DFT results

We ran r2SCAN+rVV10 on the (112̄0) In₄AlN₃P₂ surface in R3m (7.3 Å film) and found that its surface energy per unit area is 0.6 J/m2.
We ran DFT-PBEsol on the (100) SrLa₄Se₅ surface in I4/mmm (8.5 Å film) and found that its surface energy per unit area is 1.0 J/m2.
When the (100) MoPd₇ surface in I4/mmm (3.9 Å film) is calculated with DFT-PBEsol, the surface energy per unit area is 2.0 J/m2.
When the (100) surface of TiMo6 in Fmmm (7.8 Å film) is calculated with MACE-MPA-0 (machine-learned potential), the surface energy per unit area is 3.1 J/m2.